crystal	space group	method	result
V2NaBr6	C2/m	r2SCAN+U+rVV10	interband ε2 (0.5 eV) 0.50; interband ε2 (0.75 eV) 0.83; interband ε2 (1 eV) 0.37; interband ε2 (1.25 eV) 0.04; interband ε2 (1.5 eV) 0.03; interband ε2 (2 eV) 0.42
Cs2Be2AsP	Cm	r2SCAN+rVV10	electrons per atom (filled shells, Cs 5p) 5.9; band centre from the valence band top (filled shells, Cs 5p) -9.17 eV; electrons per atom (filled shells, As 4s) 1.4; band centre from the valence band top (filled shells, As 4s) -9.72 eV; electrons per atom (filled shells, As 4p) 4.0; band centre from the valence band top (filled shells, As 4p) -1.69 eV
LaNaP2O7	Pnma	r2SCAN meta-GGA	mean electron mass 28.00 electron masses
BiRhBaAs	P4/nmm	r2SCAN+rVV10	nearest neighbours (Rh–As) 2.49 Å; nearest neighbours (Bi–Bi) 3.09 Å; nearest neighbours (Ba–As) 3.48 Å
MgFe2SnO6	R3	r2SCAN+U shifted to the HSE06 gap	refractive index at 589 nm (across c) 2.19; refractive index at 589 nm (along c) 2.13
C2H8NO3P	P2_12_12_1	r2SCAN+rVV10	nearest neighbours (H–O) 1.00 Å; nearest neighbours (H–N) 1.04 Å; nearest neighbours (C–H) 1.09 Å; nearest neighbours (P–O) 1.51 Å
Rh2Sr2As	C2/c	r2SCAN meta-GGA	field gradient Vzz (Sr) 8.97 ×10²¹ V/m²; field gradient's asymmetry (Sr) 0.91; quadrupole coupling size (Sr) 66.1 MHz; highest NQR line (Sr) 10.2 MHz; field gradient Vzz (Rh) -10.8 ×10²¹ V/m²; field gradient's asymmetry (Rh) 0.60
Pb3Pt2RhEuLa2	Amm2	r2SCAN meta-GGA	resistivity times mean free path along worst axis 43.8 ×10⁻¹⁶ Ω m²
Zn3(HPO4)(SeO3)2·H2O	P-1	r2SCAN meta-GGA	elastic constant (C45) 2.7 GPa; elastic constant (C46) 0.6 GPa; elastic constant (C56) -6.8 GPa
Pb2AlTi5	I4/mcm	r2SCAN meta-GGA	field gradient Vzz (Al) 0.70 ×10²¹ V/m²; field gradient's asymmetry (Al) 0.00; quadrupole coupling size (Al) 2.48 MHz; highest NQR line (Al) 0.745 MHz; field gradient Vzz (Pb) 20.7 ×10²¹ V/m²; field gradient's asymmetry (Pb) 0.79
Ta7AlN8	Fm-3m	r2SCAN meta-GGA	states at the Fermi level 0.42 per eV per atom
C10H14Cl2MnN2O2	P-1	HSE06 hybrid DFT	calculated band gap 3.86 eV
ScRh3Ga2	P-3m1	r2SCAN meta-GGA	elastic constant (C11) 299 GPa; elastic constant (C12) 135 GPa; elastic constant (C13) 134 GPa; elastic constant (C33) 301 GPa; elastic constant (C44) 77.3 GPa; elastic constant (C14) -6.8 GPa
RaMnO2	P3121	r2SCAN meta-GGA	mean spins with what they induce (Mn) 4.82 μB
C10H5ClO3	P-1	r2SCAN+rVV10	mean Bader charge (C) 0.31 e; mean Bader charge (H) 0.13 e; mean Bader charge (O) -1.19 e; mean Bader charge (Cl) -0.20 e
ZnNiP	F-43m	r2SCAN meta-GGA	volume 13.4 Å³ per atom
In2Ag7Mg2	Imm2	r2SCAN meta-GGA	resistivity times mean free path along worst axis 18.9 ×10⁻¹⁶ Ω m²
WGaSrO5	C2/c	r2SCAN+U	electron density of states mass 3.7 m_e; effective density of conduction states at 300 K 1.8e+20 per cm³; distance to the next conduction band of its spin 0.03 eV; hole mass 2.4 m_e; hole density of states mass 7.7 m_e; effective density of valence states at 300 K 5.4e+20 per cm³
Fe2YGe2	I4/mmm	r2SCAN meta-GGA	shear modulus 58.0 GPa; Young's modulus 149 GPa; Poisson ratio 0.28; density 6.88 g/cm³; hydrostatic bulk modulus 113 GPa; universal anisotropy index 0.29
Sc6CoI10	P-1	r2SCAN+rVV10	calculated band gap 0.43 eV
Mo2Ca2Si2C	C2/m	r2SCAN meta-GGA	permittivity at 633 nm (ε1) 7.3; permittivity at 633 nm (ε2) 17
Ag2SiS3	P21/c	r2SCAN meta-GGA	mean Bader charge (Ag) 0.45 e; mean Bader charge (Si) 2.67 e; mean Bader charge (S) -1.19 e
ZnIn2CrO6	P1	r2SCAN+U	elastic constant (C11) 304 GPa; elastic constant (C12) 149 GPa; elastic constant (C13) 92.4 GPa; elastic constant (C22) 276 GPa; elastic constant (C23) 85.0 GPa; elastic constant (C33) 193 GPa
Cs6I2Br3	C2/m	r2SCAN+rVV10	electrons outside the atoms per formula unit 0.41